Calculated properties

RuPdSb (F-43m) by MS1 => mean atomic volume 18.2 A^3/atom